Computed values

formula; symmetry; theory; remark; conduction-band effective mass [m₀]
NaTlSSe; I212121; TASK; -; 0.50
InGa5P6; P31m, trigonal; r2SCAN meta-GGA; -; 0.18
ordered LuI0.5Cl0.5Br2; P1, triclinic; r2SCAN+D3(BJ); doubtful; 0.93
Na4TlI5; Immm; r2SCAN meta-GGA; -; 0.91
SnHfSi2O8; P2/m, monoclinic; r2SCAN meta-GGA; -; 0.59
HgMg3STe3; P3m1; HSE06 hybrid DFT; -; 0.14
RbCs2As; Fm-3m, cubic; r2SCAN meta-GGA; -; 0.19
NaScTe2; P-3m1; DFT (PBEsol); -; 0.69